- glassy MgSiO3, reaction Mg-O + H2 → Mg-H + H-O of one molecule with one Mg-O bond, one typical site with d(Mg–O) = 2.21 Å, CN(attacked Mg) = 5 O, CN(leaving O) = 2 Si + 1 Mg, angles at O = 90° and 120° to this bond: r2SCAN on r2SCAN+rVV10 geometries (remark: not checked against measurements; a learned potential made the glass; other bonds change too; the search is unsure in glasses with a metal) energy of the pre-reaction complex relative to the gas-phase molecule and the bare glass 0.05 eV
- a-InGaZnO4 model prepared by cooling at 3 K/ps, In atom (with a share of the trapped electrons; neighbours O at 2.20, 2.27, 2.28, 2.29 and 2.41 Å; nearest metal Ga at 2.86 Å; 1.78 Å from the defect) at an O vacancy with one H 2.3 Å away (charge -1; as H on metal; the missing O was bonded to 2 In and 1 Ga; the metals nearest to the vacant site are Ga at 1.4 Å, In at 1.8 Å, In at 2.2 Å, Ga at 3.3 Å and Zn at 3.5 Å): r2SCAN meta-GGA (remark: such values missed their lab check, which had only other elements; a learned potential made the glass; metals trap two of the electrons, and in HSE06 such forms are almost never as stable as charge +1) ¹¹⁵In NMR quadrupolar coupling parameter C_Q -212 MHz, quadrupolar asymmetry 0.85
- substitutional P on Ru sites at the RuAl(110)/3C-SiC(111) interface (Si-terminated SiC), substitutional on Ru (3.2 Å from the interface plane, one solute per 1.64 nm²), 13:20 commensurate cells, misorientation 16.1°, SiC strains 0.8% and -1.3%: r2SCAN meta-GGA (remark: not checked against measurements; an idealized interface, with no sites tried inside the SiC; the host has moments that may be an artifact) energy change on moving the solute from a substitutional site in bulk RuAl to the segregation site -0.54 eV
- glassy Hf2Si2O5N2, reaction Hf-O + NH3 → Hf-NH2 + H-O of one molecule with one Hf-O bond, attack on Hf (linked to 5 O, 2 N) with O leaving (linked to 1 Si, 2 Hf, at 87° and 108° to the breaking bond), for one representative linkage of 2.33 Å: r2SCAN on r2SCAN+rVV10 geometries (remark: the same calculation in r2SCAN+rVV10 missed its lab check on reaction energies; a learned potential made the glass; other bonds change too; the search is unsure in glasses with a metal; the attacked bond doesn't fully break) ΔE_r with respect to the isolated gas molecule and the empty glass host (exothermic if < 0) 1.22 eV
- isolated Ni adatom on the clean p(2×2) buckled-dimer Si(100) surface, unreacted adsorbed state: DFT (PBEsol) (remark: the same calculation in r2SCAN+rVV10 missed its lab check; may include a change of the surface itself; an atom lies within the surface) binding energy relative to the free atom (positive = bound) 6.20 eV
- AlClI* → AlCl* + I* over the clean Al-terminated D023-ZrAl3(110) surface: r2SCAN+rVV10//rev-vdW-DF2 (remark: the same calculation in rev-vdW-DF2 missed its lab check) activation barrier relative to the adsorbed reactant 0.12 eV
- Si-N bond breaking by HF2⁻(aq) in SiCN modeled as a SiF3-NHSi(CH3)3 cluster, 3 additional explicit H₂O, etchant at 1 mol L⁻¹, associative reaction path: LC-ωPBE-D3(BJ)/SMD//B3LYP-D4 (remark: this method missed its lab check) TS4 free energy referenced to the infinitely separated reactants (Si–N bond rupture and H transfer, 25 °C) -5.6 kJ/mol, Gibbs free energy of the product complex relative to the separated reactants at 25 °C -78.1 kJ/mol
- GeO2 film on the Ge(001) substrate, Ge atom (bonded to 1 O at 1.79 Å and 3 Ge at 2.44 to 2.67 Å; 1.6 Å from the defect's centre; 1.5 Å into the Ge from the interface) at an O vacancy (charge 0; 0.9 Å into the Ge from the interface) in a stack: HSE06 ΔSCF (remark: atoms' shifts narrowly missed their lab check; one small model of the interface) Ge 2p core-level shift relative to the mean binding energy inside defect-free Ge 0.49 eV
- amorphous In-Zn mixed oxide with a molar In-to-Zn ratio of 1:5, O atom (bonded to 4 Zn at 1.88 to 2.03 Å), quenched structure 4, no defects: r2SCAN meta-GGA (remark: such values missed their lab check; a learned potential made the glass) C_Q(¹⁷O) -1.51 MHz, quadrupolar asymmetry 0.71
- Si-site C complexed with F in the vicinity of the interface between SiO2 and basal-plane 4H-SiC, interface 1 (SiO2 on the silicon face, (0001), of 4H-SiC), 0.8 Å into the 4H-SiC: r2SCAN meta-GGA (remark: one site in one model; not checked against measurements) energy of the passivation reaction with atoms taken from or returned to F2 molecules, for a Fermi level in the middle of the 4H-SiC band gap (negative when exothermic) -4.50 eV, passivation energy ΔE_pass with HF as precursor and 1/2 H2 as by-product (negative = exothermic), E_F at midgap of 4H-SiC -1.68 eV
- Ca/Ge co-substituted GaN in the layered hexagonal phase, kept flat, with cation-site fractions of 12.5% and 12.5%, respectively, cell and ions relaxed to zero stress, single Ga36Ca6Ge6N48 SQS cell: r2SCAN+rVV10 crystal volume per cation-sublattice site 23.15 Å3, axial ratio 1.362
- non-crystalline In2O3, O atom (bonded to 3 In; 1.76 Å from the defect) at interstitial H (charge -1; as a hydroxyl; nearest metals In at 2.4 Å, In at 2.6 Å, In at 2.6 Å, In at 2.9 Å and In at 2.9 Å): LAK on r2SCAN geometries (remark: such values missed their lab check; a learned potential made the glass; it may ionize in a larger cell; metals trap two of the electrons, and in HSE06 such forms are almost never as stable as charge +1; includes a lasting rearrangement of the glass) C_Q(¹⁷O) 4.85 MHz
- clean rhenium (0001) surface, ordered monolayer of the amine C18H39N (R-NH2 → RNH2*, R = octadecyl), surface density 5.08 molecules per nm², 1 in each cell: rev-vdW-DF2 (remark: this kind of calculation missed its lab check; such changes were mostly too negative) work function shift ΔΦ on coating -3.08 eV
- amorphous Ga-Zn mixed oxide with a molar Ga-to-Zn ratio of 1:2, O atom (neighbours Ga at 1.85 Å (which has 4 O), Zn at 2.02 Å (4 O), Zn at 2.03 Å (4 O), Zn at 2.20 Å (4 O); 2.89 Å from the defect) at an O vacancy (charge 0; the missing O was bonded to 2 Ga and 1 Zn; nearest metals Ga at 1.5 Å, Ga at 1.6 Å, Zn at 2.0 Å, Zn at 2.7 Å and Zn at 3.6 Å): LAK with a full core hole on r2SCAN geometries (remark: such values missed their lab check; a learned potential made the glass) E_onset(with defect) − E_onset(without defect) for the same atom's O K-edge absorption -0.17 eV, O K-edge absorption centroid shift relative to the same atom without the defect 0.01 eV
- A-type La2O3, strontium on the lanthanum site adjacent to fluorine on the oxygen site (Sr_La–F_O), charge +1, spin 1/2, on the O site with 6 La at a mean 2.73 Å, about C1 symmetry, nucleus: O with 5 La at 2.79 to 2.83 Å, 1 Sr at 2.83 Å and 6 O at 2.98 to 3.19 Å, with the most spin: HSE06 hybrid DFT (remark: a lower, rearranged state exists) ¹⁷O A-tensor eigenvalue of smallest magnitude 85.8 MHz, intermediate-magnitude principal value of the ¹⁷O hyperfine tensor 86.3 MHz, ¹⁷O HFC principal value A_ii (greatest in magnitude) -280 MHz, core spin-polarisation contribution to A_iso(¹⁷O) 105 MHz
- H3PO4-mediated Si–O bond scission in aqueous SiF3-OSn(OH)3 (a molecular model of tin silicate), 3 additional explicit H₂O, etchant at 1 mol L⁻¹, associative reaction path: ωB97M-V/SMD//B3LYP-D4 (remark: this method missed its lab check; includes the metal's uptake of water; the metal may hold too few waters; forms with a further bridge, which can be much lower, were left out) Gibbs energy ΔG at 25 °C of the third intermediate (an adduct) referenced to infinitely separated reactants -45.7 kJ/mol, ΔG(separated reactants → adduct Int4) at 25 °C -40.7 kJ/mol, G_rel of the 5th TS (Si-O bond scission, T = 25 °C, referenced to separated reactants) -17.3 kJ/mol, Gibbs free energy of the product complex relative to the separated reactants at 25 °C -38.5 kJ/mol
- amorphous SiO2 surface with an F coverage of 4.1 nm⁻², ligand transfer F* + Ga(NMe2)3 → NMe2* + GaF(NMe2)2, which hands NMe2 to a top Si atom (originally bonded to 3 O and 1 F), 1.45 nm² supercell: rev-vdW-DF2//r2SCAN+rVV10 (remark: r2SCAN+rVV10 missed its lab check on barriers; a lower path may exist; one patch of a glass that a learned potential made; other bonds change too; the saddle may be that of another motion; the surface is metastable, as it has a lower form) overall energy barrier, desorption included (largest energy rise from any state to any later state) 0.96 eV
- bilayer of H-WSeTe (Te-W-Se from the bottom) on H-WSeTe (Se-W-Te from the bottom) midway between AbA BcB and AbA CaC stacking, anion positions in capital letters, lowest atomic plane first: DFT-LDA (remark: not checked against measurements) relative energy with respect to AbA BcB stacking 18.86 meV per unit cell, d_int (distance between the layers' facing atomic planes) 3.628 Å
- Si0.5Ge0.5(100)-(2×1), with one F on each dimer atom, etch step (*Si)2SiF2 + F(g) → (*Si)SiF3 + *Si• (F• breaking the Si-Si back bond; once the site has reacted with 1 F2), at a site where one Si atom starts bonded to F at 1.59, F at 1.59, Si at 2.34, Si at 2.35 Å, 1.22 nm² cell: r2SCAN+rVV10 (remark: its electronic state is in doubt; one random arrangement of the alloy) Si-F distance of the newly formed bond in the product 1.58 Å
- c-BN, Cu replacing B, charge +1, spin 3/2, about Td symmetry, nucleus: B with 4 N at 1.55 to 1.56 Å, 5.13 Å from the atom with the most spin, mean of 12 alike: r2SCAN on HSE06 geometries ¹¹B quadrupolar coupling constant C_Q -0.08 MHz, site spin magnetisation (Voronoi-cell integration) 0.003 electrons
- 2H-AlN, scandium on the aluminum site adjacent to beryllium on the aluminum site (Sc_Al–Be_Al), charge 0, spin 1/2, about C1 symmetry, nucleus: Sc with 4 N at 2.04 to 2.08 Å, part of the defect, 3.78 Å from the atom with the most spin: r2SCAN on HSE06 geometries (remark: transition-metal guests' couplings missed their lab check) Fermi contact hyperfine coupling of ⁴⁵Sc -0.11 MHz, (A_∥ − a_iso)/2 for the ⁴⁵Sc nucleus 0.52 MHz
- fcc Cu Σ5(210)[001] STGB (W on a host site at the boundary), 1 W per 0.14 nm² of GB, tension ⊥ GB, 0 K, fixed lateral cell, 30-site bicrystal, min. lateral size 3.6 Å, GB–GB distance 12 Å: r2SCAN meta-GGA (remark: not checked against measurements) change in peak tensile stress relative to the pristine grain boundary 15.2 %
- Cl/4H-SiC(11-20) at 11.2 Cl per nm², starting from the bare surface, removal of one surface atom as SiCl4(g), 1.07 nm² supercell: RPBE//r2SCAN+rVV10 (remark: not checked against measurements; a rebuilt layer, which a real surface needn't reach; an upper bound) E_removal (easiest site found, any ligands from the surface) 0.25 eV
- beta-Si3N4 (space group P63/m, No. 176), aluminum on the silicon site adjacent to aluminum on the silicon site (Al_Si–Al_Si), global-minimum configuration found for each charge state: DD-r2SCAN (remark: not checked against measurements) acceptor level (0/1-) above E_v 0.80 eV, pressure coefficient of the (0/-1) charge transition level with respect to the valence band edge 17 meV/GPa, shift per unit pressure of the (0/-1) trap depth measured from the conduction band edge, E_C − E_T -3 meV/GPa